Compound & Space group & Case & Functional & Remark & Result \\
\hline
Cd2MgC3N6(010) & C2/m, No. 12 & film thickness 10.3 Å & HSE06@PBE & - & calculated smallest direct gap 3.608 eV \\
WMnSi2(010) & Amm2, No. 38 & film thickness 6.0 Å & PBEsol & doubtful & work function 4.64 eV \\
ordered SbSBr0.5I0.5 & - & two-dimensional (2D) nanosheet & HSE06@PBE & - & electron affinity 3.55 eV \\
B2O3 & R-3c & sheet, 2 layers & r2SCAN & - & ionization energy 7.55 eV \\
ordered GaSe0.5S0.5 & P3m1, No. 156 & two-dimensional (2D) nanosheet, 1 layer thick & r2SCAN+D3(BJ) & doubtful & ionization energy 6.24 eV \\
GeSb2SeTe3 & R3m & Cl substituting for Se, under -1.5% of biaxial strain in the (0001) plane (on the ordered crystal's own axes), 1 in 4 & MACE-MPA-0 (machine-learned potential) & doubtful: it includes the strain energy of another functional's geometry & substitution energy -0.38 eV \\
hexagonal cadmium(II) selenide & - & point defect As_Se, 1/18 substitution & PBEsol & doubtful & net spin moment of the cell 0.263 μB; largest spin moment on one atom 0.047 μB \\
MnPdGe & - & (10-10) film, about 10 Å thick & PBEsol & - & lattice constant a 2.995 Å; lattice constant b 7.022 Å; mean distance to the nearest neighbour 2.536 Å; height between the outermost atoms 8.360 Å \\